Simulation summary

[DFT-r2SCAN] LaAl4 (space group I4/mmm), fixed SrAl4 cell: phonon-limited in-plane resistivity ρ_ab at 300 K = 33.26 uOhm cm, c-axis electron-phonon resistivity at 300 K = 27.82 uOhm cm, e-ph coupling constant = 0.640, average distance an electron travels between collisions at 300 K = 5.386 nm
[DFT-PBE] B3 AlP, +2% strain applied along the [001] axis: average volume per atom = 21.1 A^3/atom
[HSE03] ordered GaP0.5Sb0.5 (space group P3m1): computed bandgap = 0.00 eV
[PET-OMAD-S (machine-learned potential)] TiTaWAl5 (space group P4/mmm): formation energy from the elements = -0.21 eV atom⁻¹
[PET-OMAD-S (machine-learned potential)] ullmannite (NiSbS): G_H = 58.35 GPa, E_Hill = 148.3 GPa, single-crystal elastic constant C11 = 195.1 GPa, single-crystal elastic constant C12 = 64.32 GPa, single-crystal elastic constant C44 = 54.07 GPa, polycrystalline Poisson's ratio ν (Hill average) = 0.271
[DFT (LDA)] Pb4Se3S (space group Pm-3m) (remark: doubtful: it includes the strain energy of another functional's geometry): formation energy referenced to the Fm-3m phases of PbSe and PbS = 9.761 meV/atom
[DFT-PBEsol] Na2PtH4 (space group I4/mmm), +1% (001) biaxial strain: G_H = 12.95 GPa, E_Hill = 32.85 GPa, single-crystal elastic constant C11 = 49.32 GPa, single-crystal elastic constant C12 = 9.28 GPa, single-crystal elastic constant C13 = 12.14 GPa
[DFT-PBEsol] ZrNi2Ga (space group Fm-3m), on the lattice of TiNi2Ga: single-crystal elastic constant C44 = 43.63 GPa, maximum site-projected spin moment = 0.000 μB, polycrystalline Poisson's ratio ν (Hill average) = 0.424, longitudinal sound velocity v_l (polycrystalline) = 5.958 km s⁻¹, transverse sound velocity v_t of the polycrystalline aggregate = 2.168 km s⁻¹, Θ_D (elastic) = 317.9 K; vs measured: unstrained ZrNi2Ga (Heusler, Fm-3m): Debye temperature = 300 K (calorimetric, low-temperature specific heat)